First-principles data

Q: What does r²SCAN+rVV10 give for the (11-22) surface of PaAg2 (P6/mmm)?
A: The specific surface energy is 1.72 J/m².

Q: What does r2SCAN give for La5Ga2Sb2 (Cmce)?
A: The modulus of rigidity (G) is 20 GPa and the elastic modulus is 52 GPa.

Q: What does r2SCAN give for TmNiGe3 (Cmmm, orthorhombic)?
A: The bulk modulus B is 110 GPa.

Task: estimate the LDA result for TaGe2 (tantalum digermanide) (P6222, hexagonal).
Answer: computed band gap Eg 0.00 eV
In experiments on it, the band gap is 0 eV (C40, a metal, no gap).

Q: What does r²SCAN+rVV10 give for the (210) face of In4GeSe4 (Pa-3, cubic)?
A: The specific surface energy is 0.65 J/m².

Q: What does r2SCAN give for Na in an interstitial position in AlTa2O6 (P42/mnm, tetragonal) (remark: with one Al atom pushed out of its site)?
A: The insertion voltage for a single Na atom is -1.75 V and the volume change on inserting one Na atom is 18.5 Å³.

Task: estimate the r²SCAN+rVV10 result for InGaTe (P21/m).
Answer: bulk modulus B 31 GPa

Task: estimate the r2SCAN result for KYMnWO6 (P21, monoclinic).
Answer: modulus of rigidity (G) 53 GPa and elastic modulus 138 GPa

Q: What does HSE06 give for DyAsTe (Pnma) (remark: 4f levels left out)?
A: The computed Eg (direct) is 0.58 eV and the computed electronic band gap Eg with SOC included is 0.49 eV.

Task: estimate the r²SCAN+rVV10 result for ordered Mg0.5Cd0.5Te0.75Se0.25 (C2, monoclinic).
Answer: donor level depth EC − ED (hydrogenic model) 32.8 meV, hydrogenic donor radius 25.6 Å and ε_static (point-charge screening) 8.6

Q: What does HSE06 give for alpha-quartz germania?
A: The computed Eg (direct) is 5.53 eV.
In experiments on it, the band gap is 6.6 eV (hexagonal, quartz type).

Task: estimate the r²SCAN+rVV10 result for CuAu-type NaBi.
Answer: cell volume per atom 27.7 Å³/atom

Task: estimate the r2SCAN result for the (001) face of YPd6Cd5 (P2/m, monoclinic).
Answer: adsorption energy of intact H2S (r²SCAN) -0.35 eV

Q: What does HSE06 give for Gd3InO6 (Ia-3, cubic)?
A: The computed Eg (direct) is 3.74 eV.

Q: What does BEEF-vdW give for Gd3In5O12 (Ia-3d, cubic)?
A: The crystal density is 7.02 g/cm3 and the energy relative to the most stable decomposition products is 76 meV atom⁻¹.

Q: What does r2SCAN give for Gd2MgIr2 (P4/mbm, tetragonal)?
A: The cell volume per atom is 21.5 Å³/atom.

Q: What does r2SCAN give for the (100) face of wurtzite-derived Zn2PN3?
A: The adsorption energy of intact H2 (r²SCAN) is -0.14 eV.

Task: estimate the r2SCAN result for W3Cr5 (Amm2).
Answer: net magnetization 0.01 μ_B/atom

Task: estimate the r2SCAN result for Ti6PtSn (Pm-3, cubic).
Answer: cell volume per atom 16.8 Å³/atom

Task: estimate the revTPSS result for Cl in an interstitial position in L12 Cu3Al (Pm-3m, cubic).
Answer: binding energy Eb of one inserted Cl atom -4.43 eV, volume change on inserting one Cl atom 30.2 Å³ and change in total cell magnetisation on addition of one chlorine atom 0.00 Bohr magnetons

Q: What does HSE06 give for Ca7BeGe16O40 (P1)?
A: The computed band gap Eg is 4.59 eV.

Task: estimate the r2SCAN result for Li4Cu3Ni3Te2O16 (C2).
Answer: cell volume per atom 10.4 Å³/atom

Task: estimate the r2SCAN result for Ni21Ga2B6 (Fm-3m, cubic).
Answer: max. atomic moment 0.69 Bohr magnetons, spontaneous magnetization 0.08 T, absolute spin polarisation at the Fermi level 33 % and magnetic energy difference ΔE = E_other − EFM (lowest-energy other order) 18 meV per magnetic atom

Task: estimate the r2SCAN result for Cd2Ta2O7 (cadmium pyrotantalate) (Fd-3m, cubic).
Answer: surface V_O formation energy 2.06 eV

Task: estimate the r2SCAN result for the (10-10) face of HoMgCd (P-62m, hexagonal).
Answer: specific surface energy 1.07 J/m²

Q: What does r²SCAN+U give for the (0001) surface of Mg2Ni2Ta2O9 (P-3c1)?
A: The adsorption energy of atomic hydrogen on a surface anion is 0.39 eV.

Q: What does r2SCAN give for Lu8Y7FeO16(O2)8 (Cm, monoclinic)?
A: The cell volume per atom is 12.3 Å³/atom.

Q: What does r²SCAN+rVV10 give for Sc2S (R-3m)?
A: The net magnetization is 0.00 μ_B/atom.

Q: What does HSE06 give for Sn4SeBr6 (Cm, monoclinic)?
A: The computed Eg (direct) is 2.48 eV.

Q: What does r2SCAN give for the (11-20) face of Hf2V3Co (R-3m, rhombohedral) (without spin polarization)?
A: The work function is 3.82 eV.

Q: What does HSE06 give for Sc3IrO6 (R-3, rhombohedral)?
A: The computed Eg (direct) is 3.87 eV.

Task: estimate the a calculation of effective masses (r²SCAN on HSE06+D3's structure, without spin-orbit coupling) result for HfSe2 (hafnium diselenide) (P-3m1, trigonal).
Answer: average hole effective mass 0.41 m_0, mh* along the lightest direction 0.17 m_0, largest principal effective mass of holes 1.55 m_0, valence-band DOS effective mass 0.85 m_0, energy separation between the highest and second-highest valence bands at the VBM k-point 0.15 eV and smallest separation ΔE_min to the next band for near-edge hole states 0.06 eV